DFT results

Q: What does r2SCAN on HSE06 geometries give for Hf-site Y neighboring Hf-site Sr in polar orthorhombic HfO₂ [#29] (charge 0, spin 1/2, about C1 symmetry, nucleus: Sr with 8 O at 2.33 to 2.86 Å, part of the defect, 2.47 Å from the atom with the most spin) (remark: a lower, rearranged state exists; the electron may be partly the host's own)?
A: The CQ(⁸⁷Sr) is -87.9 MHz and the net spin within the atom's Voronoi cell is 0.000 electrons.

Task: estimate the PBEsol on HSE06 geometries result for Ti-site Ru in tetragonal SrTiO₃ [#140] (charge +1, spin 3/2, about C1 symmetry, nucleus: Sr with 12 O at 2.66 to 2.85 Å, 3.4 Å from the atom with the most spin, mean of 3 alike) (remark: some of the distortion may be the host's own).
Answer: CQ(⁸⁷Sr) 5.13 MHz and net spin within the atom's Voronoi cell 0.004 electrons